inward diffusion of H at the Si/Ti-terminated Ti5Si3(0001) surface, the most weakly bound atom of an adsorbed layer of 10.4 H atoms/nm² (5 per cell), with the others left on the surface, from its most stable site up to 2.15 Å deep to that 2.15 to 4.3 Å deep, no tunneling | RPBE + harmonic transition-state theory on rescaled rev-vdW-DF2 geometries and vibrations (remark: not checked against measurements) | log₁₀ k (T = 200 °C, k in s⁻¹): 9.3 | log₁₀ k (T = 300 °C, k in s⁻¹): 9.9 | log₁₀ k (T = 400 °C, k in s⁻¹): 10.4